Calculated properties

Zr2CuAuIn2 in Pm was studied in r²SCAN, where its density of states at the Fermi level with spin-orbit coupling equals 0.03 per eV per atom.